Simulation summary

crystal	case	theory	remark	result
cerium-doped ZrO2, monoclinic P21/c polymorph, 6.25% cation-site doping	on a (001) polar-phase template at +3% epitaxial strain, in its own energetically favored orientation, one Zr30Ce2O64 quasirandom configuration	GGA-PBEsol	not checked against measurements	mean static permittivity (at fixed strain) 21.8; static permittivity normal to the film (at fixed strain, with its long axis in the film's plane and its twofold axis in the film's plane) 24.0; mean optical permittivity 5.42; lowest principal static permittivity (at fixed strain) 18.7; middle principal static permittivity (at fixed strain) 22.7; highest principal static permittivity (at fixed strain) 24.0
corundum (Al2O3)	defect pair of a silicon-on-aluminum substitution and an aluminum vacancy, charge 0, spin 1, about C1 symmetry, nucleus: Al with 6 O at 1.82 to 1.99 Å, 1.94 Å from the atom with the most spin	HSE06 hybrid DFT	-	quadrupole coupling eQVzz/h of ²⁷Al 3.48 MHz; field-gradient asymmetry η 0.47; net spin on the atom (in its Voronoi cell) -0.006 electrons; net s spin on the atom (in its PAW sphere) -0.003 electrons; net p spin on the atom (in its PAW sphere) -0.004 electrons; net d spin on the atom (in its PAW sphere) -0.001 electrons
Si–Si oxidation in SiH2(OH)–SiH2OH (Si cluster model) by CH3COOOH(aq)	3 more waters included explicitly, 1 mol dm⁻³ etchant, oxidation proceeds stepwise	ωB97M-V/SMD//B3LYP-D4	this method missed its lab check; the change with temperature is unreliable	Gibbs energy barrier at 80 °C (largest rise from the reactants or any minimum reached first) 85.2 kJ/mol; log10 of the Eyring rate per bond in s⁻¹ (80 °C, 1 mol/L of etchant) 0.3
gas-phase reaction W(CH3)6 → W(CH3)5 + CH3	-	a collision-limit estimate on ωB97M(2)//PBE0-D3(BJ) with Lindemann falloff	not checked against measurements	log10 of an upper bound on the rate constant in s⁻¹ (300 °C, in 100 Pa of N2) 4.8
H-terminated Si(111) with one H per top-layer Si atom	etch step (*Si)3SiF + H2O(g) → (*Si)2SiF(OH) + *SiH (H2O breaking the Si-Si back bond), 1.15 nm² surface cell	r2SCAN+rVV10	-	zero-point correction to the activation barrier (from the adsorbed state) -0.12 eV; zero-point correction to the transition-state energy (relative to the separated reactants) -0.06 eV; zero-point correction to the adsorption energy before reaction 0.05 eV; zero-point correction to the reaction energy (from the separated reactants to the product) 0.02 eV
amorphous InGaZnO4 with 6.9 OH per nm²	surface O atom (bonded to Zn and 2 Ga, and to In of the adsorbate; 0.5 Å below the adsorbate-free surface's top heavy atom) beside the adsorbed product of the step O-In(acac)2* + H2O → O-In(OH)(acac)* + Hacac (earlier: In(acac)3 binds at O-H and loses acac as Hacac), coverage 0.86 per nm²	HSE06 ΔSCF on r2SCAN+rVV10 geometries	its lab check passed, but had no case like this; one small patch, and a learned potential made the glass; the surface is metastable, as it has a lower form; the product may have lower forms	core-level O 1s binding energy (from the vacuum level of the adsorbate-free surface, calibrated to one measured line) 535.54 eV; core-level O 1s binding-energy shift (relative to the substrate's own line) 1.01 eV
hydroxylated m-ZrO2(-111) with 4.5 bridging OH groups per nm²	reaction O-H* + O-HfCl3* → (O)2HfCl2* + HCl (later ligand exchange; following O-H* + HfCl4 → O-HfCl3* + HCl; the grafted Hf is bonded to two O and one OH of the surface), 1.33 nm² surface cell	r2SCAN+rVV10	not checked against measurements	reaction energy (to the separated products) 2.21 eV; reaction energy (to the separated products, at the best site found) 1.98 eV; reaction energy (to the adsorbed products, before desorption) 1.54 eV; desorption energy of the gaseous product 0.67 eV
gaseous CHCl3	name: trichloromethane	ωB97X-D3(BJ)	-	C-H distance 1.084 Å; C-Cl distance (center to ligand) 1.758 Å; Cl-C-Cl angle 111 degrees; Cl-C-H angle 108 degrees
perovskite SrTiO3 with 1 La for Sr and 1 Al for Ti in 4 formula units	lowest arrangement found, (001) film at +1% biaxial strain, space group P1, pseudocubic axes a ≤ b	DFT-LDA	the same calculation in PBEsol on the r2SCAN+rVV10 structure missed its lab check; for one orientation of the dopants	optical permittivity along a 5.77; optical permittivity along b 5.63; optical permittivity along c 5.72
free-standing 2H-WS2 monolayer with an adsorbed Si atom	-	HSE06 hybrid DFT	such sites, shapes and spins missed their lab check	height of the Si atom above the sheet's outer atomic plane (charge +1) 1.73 Å; Bader charge of the Si atom (charge +1) 0.87 e; net spin moment (charge 0) 2 μB; distance from the Si atom to its nearest neighbour, S (charge 0) 2.22 Å; height of the Si atom above the sheet's outer atomic plane (charge 0) 2.22 Å; Bader charge of the Si atom (charge 0) 0.41 e
amorphous SiO2 with 4.1 OH/nm²	reaction O-H* + Hf(OiPr)4 → O-Hf(OiPr)3* + iPrOH (Hf(OiPr)4 = tetraisopropoxohafnium) at a full inhibitor layer of (dimethylamino)trimethylsilane (bound by SiMe3(NMe2) + H* → SiC3H9* + C2H7N; 2.8 per nm²), less one molecule per cell,, 1.45 nm² supercell, gas pressure 10 Pa	transition-state theory on r2SCAN+rVV10	not checked against measurements; crowded by its periodic images; from a constrained structure, not a true saddle; one patch of a glass that a learned potential made; the slab has a lower form; with estimated vibrations	Arrhenius activation energy of the reaction from the adsorbed state (250 °C) 0.05 eV; log10 of the prefactor of the reaction from the adsorbed state in s⁻¹ (250 °C) 10.8; log10 of the rate constant of the reaction from the adsorbed state in s⁻¹ (250 °C) 10.4
pristine Ta(110)	ordered monolayer of the phosphonic acid C18H39O3P (R-PO(OH)2 → RPO3H* + ½ H2, R = octadecyl), 2-molecule cell, 5.21 molecules/nm²	rev-vdW-DF2	this kind of calculation missed its lab check	monolayer thickness (from the uncoated surface's top atom to the molecules', not counting H) 24.3 Å
BMe3 adsorbed on Ru(0001), with a full layer of H in fcc hollows	coverage 0.99 per nm², intact	rev-vdW-DF2	not checked against measurements	adsorption energy (negative if bound) -0.36 eV
gaseous CuCp(C2H4)	name: (cyclopentadienyl)(ethylene)copper	r2SCAN-D4//ωB97X-D3(BJ)	not checked against measurements; the ion is at best metastable; a dipole-bound anion wouldn't show in this basis	adiabatic electron affinity (the anion is rearranged) -0.20 eV
acetylacetonate release SiH3OC(CH3)(CHC(CH3)(O))* → acac* + SiH3* on mixed Co/Si-terminated CoSi2(110)	acac: acetylacetonate	harmonic transition-state theory on optB88-vdW//rev-vdW-DF2	the same calculation in rev-vdW-DF2 missed its lab check on barriers; it probably has a faster way to split	log10 of the backward rate constant in s⁻¹ (300 °C, per site at unit coverages) -0.7; log10 of the reaction probability per collision from the gas (300 °C) 0.0
N on O's site in amorphous In-Ga oxide (In:Ga = 1:2)	at an O site originally bonded to Ga at 1.94 Å, Ga at 1.97 Å, In at 2.19 Å	r2SCAN meta-GGA	a learned potential made the glass; not checked against measurements, and a related check on crystals missed; the RPA puts such levels lower in energy; one site in one model	transition level below conduction band (+1/-1) 0.79 eV
wet-etch reaction in which HF in water breaks the Si-Si bond of silicon modeled as a Si(OH)3-SiH3 cluster	associative pathway, 2 additional explicit waters, etchant concentration 1 mol/L	LC-ωPBE-D3(BJ)/SMD//B3LYP-D4	this method missed its lab check; the change with temperature is unreliable	log10 of the Eyring rate per bond in s⁻¹ (80 °C, 1 mol/L of etchant) -4.2
one Na atom on free-standing monolayer 1H-MoS2 with a vacancy of one Mo and three of its S neighbours (cut from the upper face)	where it lands from above	r2SCAN+rVV10	this method missed its lab check	height above the sheet's mid-plane 2.48 Å
hydrogen-passivated silicon (110) surface	reaction H* + H* → H2(g) (recombinative desorption) at two bonded surface atoms (Ge-H and Ge-H), 1.25 nm² surface cell	rev-vdW-DF2//r2SCAN+rVV10	r2SCAN+rVV10 missed its lab check on barriers; a higher saddle may lie on the way; other bonds change too; the surface rearranged as it relaxed	activation barrier 2.25 eV; reverse barrier (from the adsorbed products) 1.14 eV
gas-phase reaction SiI2(CH3)2 → SiI(CH3)2 + I	-	r2SCAN-D4//PBE0-D3(BJ)	-	reaction enthalpy at 298 K 302.8 kJ/mol
amorphous InGaZnO_x (In/Ga/Zn molar ratio 2/1/2)	Zn atom (bonded to 4 O; 3.59 Å from the defect) at an O vacancy holding one H (charge +1; as H on metal; the missing O was bonded to 3 In and 1 Ga; nearest metals Ga at 1.9 Å, In at 2.2 Å, In at 2.4 Å, In at 2.5 Å and Ga at 3.4 Å)	r2SCAN meta-GGA	such values missed their lab check; a learned potential made the glass	quadrupole coupling C_Q of ⁶⁷Zn 23.4 MHz; field-gradient asymmetry η 0.15
P substituting for Al at the metastable form of the coincidence interface of IrAl(110) with O-terminated α-quartz SiO2(0001)	one solute per 1.27 nm² of interface, lattice-matched at 10:6 surface cells with a 0° twist, mismatch strain of 1.4% and -0.6% taken up by SiO2	RPBE	the same calculation in r2SCAN missed its lab check; an idealized interface, with no sites tried inside the SiO2; the partner has distorted; the clean interface may be only metastable; the conductor would break within itself first; the fracture surfaces are metastable; the bare oxygen-rich face may have a lower form	Rice-Wang change in the work of separation per solute atom (negative if embrittling) (solute on the IrAl fracture surface) -2.01 eV
isolated neutral H–Cr atom pair	head-on approach along the lowest potential curve found, at the stated c.m. energy	scalar-relativistic CCSD(T)	not checked against measurements; less sure, as one determinant describes the pair poorly	distance of closest approach (at 1000 eV) 0.1474 Å; distance of closest approach (at 3000 eV) 0.0715 Å
P21/c-phase Hf0.5Zr0.5O2 with 3.12% of cation sites Gd, 3.12% of cation sites Ga and 1.56% of O sites vacant to compensate charge	σ = 0, single SQS configuration, Hf15Zr15GdGaO63	DFT-LDA	not checked against measurements	shortest edge of the pseudocubic cell 5.077 Å; middle edge of the pseudocubic cell 5.158 Å; longest edge of the pseudocubic cell 5.235 Å